Simulation summary

DFT-PBEsol gives Ni3 Ti1 Zn4 in R-3m a net spin moment of 0.00 Bohr magnetons per atom. DFT-HSE06 predicts that La2 Mg1 O4 in I4/mmm has a calculated smallest valence-to-conduction band separation at the same k-point of 4.44 eV, a density ρ of 5.96 g cm⁻³ and a formation energy ΔE<sub>cp</sub> relative to the most competing phases of 147 meV/atom. r2SCAN+rVV10 gives C2 O4 Tl2 in Pbam a net spin moment of 0.00 Bohr magnetons per atom. DFT-r2SCAN gives Hf3 Te2 Y2 in I4/mmm a modulus of rigidity (G) of 40 GPa and an elastic modulus of 103 GPa.